Computed values

According to hybrid DFT (HSE06), YTaN2O (space group Pmc21, #26) has a volume of 12 Å³ per atom. According to MACE-MPA-0 (machine-learned potential), Rb4IrO4 (space group I4/m) (remark: not the ground state) has a volume of 22 Å³ per atom.